First-principles data

At the r²SCAN level, an α-Cu(IO₃)₂(100) slab (O-terminated, with O and O beneath) shows a moment within spheres of topmost atoms (Cu) of 0.65 μB.

According to r²SCAN, the (10-10) surface of K2IrF6 (space group P-3m1) (ending in KF over 2 F) has a moment within spheres of topmost atoms (Ir) of 0.50 μB.

According to r²SCAN, a Ti₂OF₅(101) slab (space group I4/mmm, No. 139) (terminated by a half layer of F, with Ti beneath) has a moment within spheres of topmost atoms (Ti) of 0.06 μB.

According to r²SCAN, a CoNi₃(001) slab (space group Pmmm, No. 47) (terminated by a half layer of Ni, with Ni and Co beneath) has a moment within spheres of topmost atoms (Ni) of 0.85 μB and a moment within spheres of topmost atoms (Co) of 2.02 μB.

At the r2SCAN+U level, a SrFeP₂O₇(011) slab (space group P2₁/c, No. 14) (Sr-terminated, with a half layer of O, Fe and O beneath) shows a moment within spheres of topmost atoms (Fe) of 3.33 μB.

According to r²SCAN, the (001) surface of V3Ir2Pt (space group P4/mmm) (ending in half a plane of Pt over V) has a moment within spheres of topmost atoms (V) of 1.01 μB.

According to r2SCAN+U, a Mn₂CrSbO₆(001) slab (space group P2₁/c, No. 14) (terminated by a half layer of Mn₂O₂, with 2 O beneath) has a moment within spheres of topmost atoms (Mn) of 3.97 μB and a moment within spheres of topmost atoms (Cr) of 2.35 μB.

According to r²SCAN, a Ti₂In₅(310) slab (space group P4/mbm, No. 127) (In-terminated, with Ti beneath) has a moment within spheres of topmost atoms (Ti) of 1.24 μB.

At the r²SCAN level, a BiIrO₄(001) slab (space group P2₁/c, No. 14) (O-terminated, with Bi beneath) shows a moment within spheres of topmost atoms (Ir) of 0.52 μB.

At the r2SCAN+U level, a NiMnF₆(011̄2) slab (space group R3̄, No. 148) (F-terminated, with 2 F beneath) shows a moment within spheres of topmost atoms (Mn) of 2.46 μB and a moment within spheres of topmost atoms (Ni) of 1.72 μB.

According to r2SCAN+U, the (001) surface of NaCr3O8 (space group C2/m) (ending in half a plane of Na over O) has a moment within spheres of topmost atoms (Cr) of 0.06 μB.

According to r²SCAN, the (001) surface of SrRuO4 (space group I41/a) (ending in 2 O over SrRu) has a moment within spheres of topmost atoms (Ru) of 0.78 μB.

According to r2SCAN+U, a Ca₂FeO₃Cl(102) slab (space group P4/nmm, No. 129) (terminated by a half layer of Cl, with O, Fe, Ca, O, O, Cl, Ca, Ca, a half layer of Cl and O beneath) has a moment within spheres of topmost atoms (Fe) of 3.71 μB.

At the r2SCAN+U level, the (010) surface of SnVO(PO4) (space group P-1) (ending in half a plane of O over V) shows a moment within spheres of topmost atoms (V) of 1.39 μB.

At the r²SCAN level, the (103) surface of stannite Cu2MnSnSe4 (space group I-42m) (ending in half a plane of Mn over Se) shows a moment within spheres of topmost atoms (Mn) of 4.02 μB.

According to r2SCAN+U, a Sc₃MoO₆(101̄1) slab (space group R3̄, No. 148) (terminated by a half layer of Mo, with O beneath) has a moment within spheres of topmost atoms (Mo) of 0.39 μB.

According to r2SCAN+U+rVV10, a MnSeO₄·5H₂O(011) slab (space group P1̄, No. 2) (terminated by O (out of OH), with a half layer of H, H (out of OH) and H beneath) has a moment within spheres of topmost atoms (Mn) of 4.25 μB.

According to r2SCAN+rVV10, the (20-1) surface of ReOF4 (space group C2/c) (ending in F over OF) has a moment within spheres of topmost atoms (Re) of 0.34 μB.

At the r²SCAN level, the (100) surface of B20 MnSi (space group P213) (ending in MnSi over MnSi) shows a moment within spheres of topmost atoms (Mn) of 3.26 μB.

At the r²SCAN level, a MnCo₃Ga₂(010) slab (space group Cmmm, No. 65) (Co-terminated, with Ga beneath) shows a moment within spheres of topmost atoms (Co) of 1.50 μB and a moment within spheres of topmost atoms (Mn) of 3.23 μB.

According to r2SCAN+U, a SrV(AsO₄)₂(001) slab (space group C2/m, No. 12) (terminated by a half layer of Sr, with O beneath) has a moment within spheres of topmost atoms (V) of 0.79 μB.

At the r²SCAN level, the (11-20) surface of Ba5In2Al2IrO13Cl (space group P63/mmc) (ending in 4 O over Ba5In2Al2IrO5Cl) shows a moment within spheres of topmost atoms (Ir) of 0.79 μB.

According to r²SCAN, a V₄SiSe₄S₄(110) slab (space group F4̄3m, No. 216) (terminated by a half layer of Se₂S₂, with V, V₂SiSe₂S₂, V and Se₂S₂ beneath) has a moment within spheres of topmost atoms (V) of 0.96 μB.

At the r2SCAN+U level, the (0001) face of hematite (Fe₂O₃) (Fe-terminated, with 3 O beneath) shows a moment within spheres of topmost atoms (Fe) of 3.54 μB.

According to r²SCAN, a V₅Se₄(001) slab (space group C2/m, No. 12) (Se-terminated, with V beneath) has a moment within spheres of topmost atoms (V) of 2.32 μB.

At the r²SCAN level, an Y₂Fe₂B₂C(001) slab (space group C2/m, No. 12) (Y-terminated, with B beneath) shows a moment within spheres of topmost atoms (Fe) of 0.95 μB.

At the r2SCAN+U level, a sarcopside-type Ni₃(PO₄)₂(001) slab (Ni-terminated, with O beneath) shows a moment within spheres of topmost atoms (Ni) of 1.59 μB.

According to r²SCAN, a monoclinic CuF₂(110) slab (terminated by a half layer of F, with a half layer of Cu, a half layer of F and Cu beneath) has a moment within spheres of topmost atoms (Cu) of 0.73 μB.

According to r2SCAN+U, the (001) surface of CrNbF6 (space group I4/mmm) (ending in F over CrNbF4) has a moment within spheres of topmost atoms (Cr) of 3.07 μB and a moment within spheres of topmost atoms (Nb) of 0.43 μB.

According to r²SCAN, a Co₅PtS₈(110) slab (space group F4̄3m, No. 216) (terminated by a half layer of S, with a half layer of Co, a half layer of S and Co₃PtS₄ beneath) has a moment within spheres of topmost atoms (Co) of 0.14 μB.

At the r²SCAN level, a Li₂EuGeS₄(101) slab (space group I4̄2m, No. 121) (terminated by a half layer of Eu, with S beneath) shows a moment within spheres of topmost atoms (Eu) of 6.86 μB.

At the r²SCAN level, a rutile CrO₂(100) slab (space group P4₂/mnm, No. 136) (O-terminated, with Cr beneath) shows a moment within spheres of topmost atoms (Cr) of 1.59 μB.